{"formula": "ZrHf₃Se₈", "sg": "Amm2", "xc": "r²SCAN", "harmonic mean of the directional hole effective masses [m₀]": 0.299}